Calculated properties

Fe₄AlGeO₈ in F4̄3m / r2SCAN (remark: doubtful: it includes the strain energy of another functional's geometry) / mixing energy relative to Fe₂AlO₄ and Fe₂GeO₄ in the Fd3̄m structure -7.820 meV atom⁻¹